PET-OMAD-S+D3(BJ) (machine-learned potential) run on Ga5 In1 Se3 Te3 (space group Cm, No. 8), under uniaxial strain of +2% in the [010] direction, other dimensions fixed finished: lowest optical phonon at the zone centre (negative if imaginary) = 40.06 cm⁻¹